First-principles data

Formula; Case; Theory; Remark; tin-119 hyperfine tensor eigenvalue with the smallest absolute value [MHz]; ¹¹⁹Sn hyperfine A-tensor eigenvalue with the second-largest absolute value [MHz]; Largest-magnitude principal value of the ¹¹⁹Sn hyperfine tensor [MHz]
tetragonal rutile tin dioxide; Pd substituting for Sn, charge -1, spin 1/2, about C2h symmetry, nucleus: Sn with 6 O at 2.05 to 2.09 Å, 3.68 Å from the atom with the most spin, mean of 2 alike; HSE06 hybrid DFT; "rough, as it's sensitive to the k-mesh; the isotropic part lacks core polarization"; -13.0; -13.8; -16.6